Calculated properties

ε-indium monoselenide, 2D sheet, 2L / DFT (r2SCAN) / valence band maximum below the vacuum level: 5.92 eV
diamond-cubic germanium [Fd-3m, no. 227], (110) surface, 10.2 Å thick hydrogen-passivated film / DFT (PBE) / valence band maximum below the vacuum level: 4.42 eV
SrBiS2F [P4/nmm], sheet, 1 layer / r2SCAN+D3(BJ) / valence band maximum below the vacuum level: 5.28 eV
β-germanium nitride, (0001) surface, slab thickness = 4.6 Å / DFT-LDA / valence band maximum below the vacuum level: 6.27 eV
W2Se3Te [P21/m, no. 11], 2D sheet, 2L / PBE+D3(BJ) / valence band maximum below the vacuum level: 4.45 eV
NbSiC2 [P63mc, no. 186], (10-10) surface, slab thickness = 5.5 Å / DFT-LDA / valence band maximum below the vacuum level: 5.31 eV
GaSbSe2Te [R3m], sheet, 1 layer / PBE+D3 (remark: doubtful) / valence band maximum below the vacuum level: 5.38 eV
Sn3Se2S2O2, 2D sheet / DFT (PBEsol) / valence band maximum below the vacuum level: 6.28 eV
tetragonal zirconia, (100) surface, slab thickness = 3.6 Å / DFT (PBE) / valence band maximum below the vacuum level: 6.10 eV
Sr2HfTiO6 [I4/m, no. 87], (100) surface, slab thickness = 11.3 Å / DFT (PBEsol) / valence band maximum below the vacuum level: 6.14 eV
LaAsO3 [P21/m, no. 11], (001) surface, slab thickness = 18.2 Å / DFT (PBEsol) / valence band maximum below the vacuum level: 5.09 eV
MgCdSe2 [R3m, no. 160], (11-20) surface, slab thickness = 4.3 Å / DFT (PBE) / valence band maximum below the vacuum level: 6.10 eV
YTaO4 [P21/c], (010) surface, 4.9 Å film / RPBE / valence band maximum below the vacuum level: 7.48 eV
GeBi2Te4, 2D sheet / HSE06@PBE (remark: doubtful) / valence band maximum below the vacuum level: 5.36 eV
BiSbSeTe2 [R3m, no. 160], 2D sheet, 2L / DFT-LDA (remark: doubtful) / valence band maximum below the vacuum level: 5.20 eV
SnMgO2 [P21/m, no. 11], (010) surface, slab thickness = 3.5 Å / DFT (r2SCAN) / valence band maximum below the vacuum level: 4.90 eV